{"compound": "a-In-Ga-O (cation ratio In:Ga = 1:2)", "system": "O atom (bonded to 1 In and 2 Ga; to 1 In and 3 Ga without the defect; 2.88 Å from the defect) at interstitial H (charge -1; as a hydroxyl; nearest metals Ga at 2.3 Å, In at 2.5 Å, In at 2.5 Å, In at 2.8 Å and Ga at 3.1 Å)", "method": "r2SCAN", "remark": "not checked against measurements; a learned potential made the glass; metals trap two of the electrons, and in HSE06 such forms are almost never as stable as charge +1; includes a lasting rearrangement of the glass; without the cell's charged background, about 0.2 eV higher per unit of positive charge; with the core hole its sign may differ", "initial-state O 1s binding-energy shift (relative to its element's mean in the defect-free film) [eV]": -0.11, "initial-state O 1s binding-energy shift (relative to the same atom without the defect) [eV]": -0.22}
{"compound": "Al1 Mo3", "space_group": "Pm-3n, cubic", "system": "vacancy-assisted scandium migration, Mo sublattice, paired with V_Mo, rich limits at the elemental references or the onset of spontaneous vacancy formation, other compounds not considered", "method": "RPBE on r2SCAN geometries", "remark": "the same calculation in r2SCAN missed its lab check; an upper bound; diffusion in real samples may be far faster", "activation energy of diffusion with equilibrium vacancies (Mo-rich) [eV]": 6.02, "activation energy of diffusion with equilibrium vacancies (Al-rich) [eV]": 5.72}
{"compound": "amorphous-phase Ta36Al24C40", "system": "generated by melt quenching", "method": "PBEsol", "remark": "some light atoms bonded to each other; a learned potential made the glass", "density [g/cm³]": 9.94}
{"compound": "B on Si's site with added H near the interface of pseudomorphic Si0.75Ge0.25 on Si(001)", "system": "0.7 angstroms inside the silicon from interface 1", "method": "HISS", "remark": "one site in one model; shallow levels aren't counted", "stable charge across the gap of Si0.75Ge0.25 [e]": 0.00}
{"compound": "a-Ga-Zn-O (cation ratio Ga:Zn = 2:1)", "system": "Zn atom (bonded to 4 O; to 3 O without the defect; 3.83 Å from the defect) at interstitial H (charge +1; as a hydroxyl; nearest metals Ga at 2.3 Å, Ga at 2.4 Å, Ga at 2.6 Å, Zn at 2.6 Å and Zn at 3.0 Å)", "method": "HSE06 on r2SCAN geometries", "remark": "such values missed their lab check; a learned potential made the glass", "quadrupole coupling C_Q of ⁶⁷Zn [MHz]": 35.1}
{"compound": "low-cristobalite SiO2(101) (single-silanol coverage: 4.9 nm⁻²)", "system": "band of the bend of OH bonded to Al (mixed with the symmetric Al-O stretch of OH bonded to Al; skeletal bend at Al bonded to four O; the higher in wavenumber of 2 such; one mode per cell) at the reacting site before the step Al-O-H* + HfCl4 → Al-O-HfCl3* + HCl (earlier: AlMe3 monomer binds at O-H and loses Me as CH4, then H2O replaces the grafted group's Me with OH, releasing CH4 (twice)), 1.6 nm² per periodic cell", "method": "r2SCAN+rVV10", "remark": "not checked against measurements; less sure, as it couples to atoms that were held", "infrared intensity (per cell, field normal to the surface) [km/mol]": 15}
{"compound": "aqueous cleavage of the Si-P bond of SiH2(OH)-PH2 (a cluster model of phosphorus-doped silicon) by water (helped by NH3)", "system": "3 extra explicit H2O, [etchant] = 1 M, associative pathway", "method": "ωB97M-V/SMD//B3LYP-D4", "remark": "this method missed its lab check", "electronic energy of the product complex relative to the separated reactants [kJ/mol]": -104.4}
{"compound": "In-Ga-Zn oxide (amorphous, 5:1:6 metal atomic ratio)", "system": "Zn atom (bonded to 4 O; to 5 O without the defect; 2.46 Å from the defect) at an O vacancy (charge +2; the missing O was bonded to 2 In and 2 Zn; nearest metals In at 2.2 Å, Zn at 2.5 Å, Zn at 2.5 Å, Zn at 2.9 Å and Zn at 3.2 Å)", "method": "HSE06 on r2SCAN geometries", "remark": "such values missed their lab check; a learned potential made the glass; includes a lasting rearrangement of the glass", "quadrupole coupling C_Q of ⁶⁷Zn [MHz]": 19.1}
{"compound": "zinc-blende gallium antimonide", "system": "substitutional copper impurity at the gallium site, in the q = -2 charge state", "method": "r2SCAN", "remark": "such values missed their lab check, which had only other elements; one k-point can split like atoms by about 0.3 eV", "initial-state Sb 3d binding-energy shift from the perfect crystal (mean over 4 atoms 2.5 Å from the defect's centre) [eV]": -0.76, "initial-state Ga 2p binding-energy shift from the perfect crystal (mean over 12 atoms 4.3 Å from the defect's centre) [eV]": -0.46}
{"compound": "Si(111) surface with all other sites capped by H", "system": "band of the symmetric Si-Cl stretch of Cl bonded to Si (mixed with the Si-Si stretch of SiH bonded to two Cl and Si; one mode per cell) at the reacting site after the step SiHCl3(g) → SiHCl2* + Cl* (at two neighbouring top atoms (bare Si and bare Si)), 1.2 nm² per periodic cell", "method": "r2SCAN+rVV10", "remark": "the product may have lower forms", "harmonic wavenumber [cm-1]": 541, "harmonic wavenumber with D in place of H [cm-1]": 519}
{"compound": "near-surface C diffusion into the Si-terminated ZrSi2(021) slab", "system": "axis convention c < a < b, 1.6 atoms/nm² of C, most stable adsorption site to most stable site at depth ≤ 2.58 Å", "method": "RPBE on rescaled rev-vdW-DF2 geometries", "remark": "not checked against measurements", "overall barrier (without zero-point energy) [eV]": 1.65}
{"compound": "reaction Ni(dmap)2(g) + CH3CH(CH3)OH(g) → Ni(s) + CH3C(CH3)O(g) + 2 HCN(g) + 2 CO(g) + 6 CH4(g)", "system": "dmap: 1-dimethylamino-2-propoxide", "method": "rev-vdW-DF2", "remark": "this method missed its lab check, putting depositions too far uphill", "electronic reaction energy [eV]": 2.84, "reaction free energy with each gas at 1 bar (200 °C) [eV]": -5.01, "reaction free energy with each gas at 1 bar (300 °C) [eV]": -6.45, "reaction free energy with each gas at 1 bar (400 °C) [eV]": -7.88}
{"compound": "β-Si3N4(0001) with 6.0 F and 6.0 NH per nm²", "system": "etch step (*N)2SiF2 + H2O(g) → (*N)SiF2(OH) + *NH (H2O breaking the Si-N back bond; once the site has reacted with 1 HF; the site also has a dative bond to *NH2), 1.50 nm² cell", "method": "RPBE//r2SCAN+rVV10", "remark": "not checked against measurements", "adsorption energy before reaction (negative if bound) [eV]": -0.10}
{"compound": "the gas-phase dissociation Hf(CF3)(NMe2)3 → Hf(CF3)(NMe2)2 + NMe2", "method": "B2GP-PLYP-D3(BJ)//ωB97X-D3(BJ)", "remark": "not checked against measurements", "bond dissociation energy at 0 K [eV]": 4.47}
{"compound": "P4mm KNbO3(001) slab between two NbO2-terminated SrNbO3(001) electrodes held at the same potential", "system": "17 cation planes thick, ending in KO, cubic perovskite SrNbO3 strained to fit the film, started as one domain, polarity named as it started, planes counted from the interface that the polarization points away from", "method": "r2SCAN+rVV10", "remark": "not checked against measurements; the film split into two opposed domains, so its polarization and field are only means", "mean cation Bader charge in cation plane 7 [e]": 0.83, "mean cation Bader charge in cation plane 8 [e]": 2.82, "mean cation Bader charge in cation plane 9 [e]": 0.83, "mean cation Bader charge in cation plane 10 [e]": 2.80, "mean cation Bader charge in cation plane 11 [e]": 0.83, "mean cation Bader charge in cation plane 12 [e]": 2.81}
{"compound": "a single Bi adatom on bare wurtzite ZnO(10-10)", "system": "unreacted with the surface", "method": "HSE06+D3(BJ)//r2SCAN+rVV10", "remark": "the same calculation in r2SCAN+rVV10 missed its lab check", "binding energy against the free atom (positive if bound) [eV]": 1.68}
{"compound": "gas-phase dissociative ionization e⁻ + LaCl2(OtBu) → LaCl2⁺ + OtBu + 2 e⁻", "method": "PBE0-D3(BJ)//ωB97X-D3(BJ)", "remark": "not checked against measurements", "thermochemical threshold energy at 0 K [eV]": 10.84}
{"compound": "polar orthorhombic (Pca21) Hf0.5Zr0.5O2 with Sc on 3.12% of the cation sites and H on 1.56% of the anion sites", "system": "stress-free, one quasi-random Zr16Hf15ScO63H cell, uniform polarization reversal with the polar and spacer layers swapping roles", "method": "r2SCAN", "remark": "not checked against measurements; another path to the same state is lower", "switching barrier [meV per formula unit]": 74.7}
{"compound": "the gas-phase ion-pair formation e⁻ + Zn(NMe2)2 → Zn(NMe2)⁻ + NMe2⁺ (rearranged) + e⁻", "method": "r2SCAN-D4//ωB97X-D3(BJ)", "remark": "not checked against measurements", "thermochemical threshold energy at 0 K [eV]": 7.37}
{"compound": "aqueous cleavage of the Si-O bond of the silicon oxynitride cluster model Si(NH2)3-OSiH3 by OH⁻ with N(CH3)4⁺", "system": "extra explicit H2O: 3, etchant: 1 mol/L, preassociated, mechanism: associative", "method": "r2SCAN-D4/SMD//B3LYP-D4", "remark": "this method missed its lab check", "Gibbs energy barrier at 25 °C (largest rise from the reactants or any minimum reached first) [kJ/mol]": 55.0, "log10 of the Eyring rate per bond in s⁻¹ (25 °C, 1 mol/L of preassociated etchant)": 3.2}
{"compound": "pentatitanium trisilicide (Ti5Si3)", "space_group": "P63/mcm, hexagonal", "system": "substitutional potassium impurity at the silicon site", "method": "r2SCAN", "remark": "not checked against measurements", "solution energy (against bulk K and bulk Si) [eV]": 8.19}
{"compound": "amorphous InGaZnO4 with 6.9 × 10¹⁴ OH groups/cm²", "system": "reaction OH* + aniline → NHPh* + H2O (surface group's replacement), A_cell = 1.16 nm²", "method": "r2SCAN+rVV10", "remark": "not checked against measurements; a higher saddle may lie on the way; one patch of a glass that a learned potential made; other bonds change too; the barrier may be largely the molecule's release from another site; the path ends above the lowest product, and the step's own rise may be far lower", "overall barrier (largest rise from any state to a later one, desorption included) [eV]": 1.54}
{"compound": "In-Ga-Zn oxide (amorphous, 3:2:1 metal atomic ratio)", "system": "Ga atom (bonded to 4 O at 1.81 to 1.89 Å), pristine structure from quench run 7", "method": "r2SCAN", "remark": "such values missed their lab check; a learned potential made the glass", "quadrupole coupling C_Q of ⁷¹Ga [MHz]": -18.8, "field-gradient asymmetry η": 0.31}
{"compound": "freestanding (201)-oriented antipolar Pbca Hf0.5Zr0.5O2 thin film with a thickness of 8 cation layers", "system": "indices defined for lattice constants 10.0, 5.2, 5.1 Å, hafnium and zirconium occupying alternate planes, double-sided adsorption with 6 H2O per side in a 75 Å² cell", "method": "one-shot HSE06 on r2SCAN+rVV10 orbitals and geometries", "remark": "not checked against measurements", "energy relative to the bulk monoclinic (P21/c) phase and free H2O at 0 K [meV per cation]": 38.6, "energy of the crystal that it was cut from relative to the bulk monoclinic (P21/c) phase [meV per cation]": 54.8}
{"compound": "high-Σ asymmetric grain boundary in fcc Ir (Σ75, 52.2°, planes (3 -4 0)/(2 -11 10)) with interstitial O", "system": "132 sites prescreened with a machine-learned potential, this one at rank 94 from the most stable, 0.9 solute atoms per square nanometre", "method": "PBEsol + Landauer transport", "remark": "the same calculation in r2SCAN missed its lab check on pure metals' clean boundaries; the solute changed the boundary's structure", "specific resistance added to the clean boundary's [fΩ m²]": 0.049, "specific resistance [fΩ m²]": 0.622, "mean electron reflection probability (incident from the (3 -4 0) grain) [%]": 56.3, "mean electron reflection probability (incident from the (2 -11 10) grain) [%]": 55.6, "Landauer conductance per area [×10¹⁵ S/m²]": 0.9003}
{"compound": "ethanol adsorbed on the bare ZrN(100) surface", "system": "molecularly adsorbed at 0.73 per nm²", "method": "r2SCAN+rVV10", "net Bader charge on the adsorbate [e]": -0.07, "work function change on adsorption [eV]": -0.22}
{"compound": "clean (10-10) facet of GaN", "system": "ordered monolayer of the alcohol C4H10O (R-OH → RO* + H*, R = butyl, H* on a surface anion), 4.06 molecules/nm², 2 per cell", "method": "rev-vdW-DF2", "remark": "this kind of calculation missed its lab check; such tilts were far too large", "mean tilt of the tails from the surface normal [degrees]": 55.5}
{"compound": "CH3 adsorbed on Si-terminated PtSi(011) (axes b < a < c) precovered with 15.8 Si per nm²", "system": "1.58 nm² cell", "method": "rev-vdW-DF2", "remark": "the surface itself rearranges; the layer rearranges into a lower form than its reference; the search may have missed a lower arrangement of the layer", "shortest bond from adsorbate C to surface Si [Å]": 1.89, "C-H bond length within the adsorbate [Å]": 1.10}
{"compound": "CCHCC on the Al-precovered (15.6 atoms nm⁻²), Al/Ir-terminated IrAl(110) surface", "system": "slab cell with a surface area of 1.02 nm²", "method": "rev-vdW-DF2", "remark": "this method missed its lab check on clean surfaces; an adsorbed state may be short-lived", "formation energy (against CH4(g) and H2(g)) [eV]": 6.28, "change in adsorption energy from the clean surface (positive if weaker) [eV]": -0.28}
{"compound": "bare Rh(111)", "system": "band of the symmetric Rh-Si stretch of SiH bonded to three Rh (one mode per cell) at the reacting site before the step SiH3* → SiH2* + H* (earlier: SiH4 dissociates at its bond to H), 1.0 nm² cell", "method": "r2SCAN+rVV10", "remark": "two H had left the Si atom beforehand, which the equation doesn't show", "mean length of the stretching bonds [Å]": 2.281, "Cartesian force constant between the bond's two atoms (along the bond) [eV/Å²]": 8.6}
{"compound": "SiH2I adsorbed on Si-terminated MnP-type RhSi(011) (axes b < a < c) precovered with 4.4 PF3 per nm²", "system": "slab cell with a surface area of 1.58 nm²", "method": "rev-vdW-DF2", "remark": "this method missed its lab check on clean surfaces", "formation energy (against SiH4(g), HI(g) and H2(g)) [eV]": -0.96, "change in adsorption energy from the clean surface (positive if weaker) [eV]": 1.36}
{"compound": "bare monoclinic HfO2(-111)", "system": "Si atom (in C2H6ClSi; bonded to 2 C and Cl, and to O of the surface) of reacted SiMe2Cl2 (split into C2H6ClSi (on Hf and O) and Cl (on Hf)), coverage 0.76 per nm²", "method": "PBEsol ΔSCF on r2SCAN+rVV10 geometries", "remark": "not checked against measurements; other products may be lower", "core-level Si 2p3/2 binding-energy shift (relative to Si bonded to 2 C and 2 Cl in gaseous SiMe2Cl2) [eV]": -0.87}